Computed values

Within PBEsol, the (10$\bar{1}$0) surface plane of Sc$_{2}$Zn$_{2}$O$_{5}$ (space group No. 164) (film 5.5 angstroms in thickness) is found to have a CBM depth below vacuum of 4.5 eV.
Within PBEsol, the (110) surface plane of SrGeV$_{2}$O$_{8}$ (space group No. 12) (film 9.2 angstroms in thickness) is found to have a surface formation energy of 0.8 J/m^2.
Within MS-PBEl, Bi$_{4}$S$_{2}$TeSeCl$_{4}$ (space group No. 8) (remark: doubtful: it includes the strain energy of another functional's geometry) is found to have a formation enthalpy of -0.5 eV per atom.
Within rVV10, a neutral Sn antisite on the S site (site 4 of 7) in ordered SnS$_{1.75}$Te$_{0.25}$ (space group No. 6) (24 atoms per supercell) is found to have a N(E) within ~0.4 eV of E$_{F}$ of 0.277 states/eV per atom.
The (010) surface plane of SrMg$_{5}$In$_{6}$ (space group No. 65) (film 7.1 angstroms in thickness) was studied in LDA (remark: doubtful: it includes the strain energy of another functional's geometry), where its surface formation energy equals 0.9 J/m^2.
Ga-site Ge in Hf$_{2}$GaC (space group No. 160) (1 out of 7) was studied in r2SCAN, where its N(E) within ~0.4 eV of E$_{F}$ equals 0.304 states/eV per atom.
ZrSnSe$_{4}$ (space group No. 44) was studied in r2SCAN (remark: doubtful: it includes the strain energy of another functional's geometry), where its formation enthalpy equals -0.9 eV per atom.
A (10-10) film of ScCoGe (about 11 Å thick (on the ordered crystal's own axes), with Ti for the outermost Sc) was studied in PBEsol, where its WF equals 4.1 eV.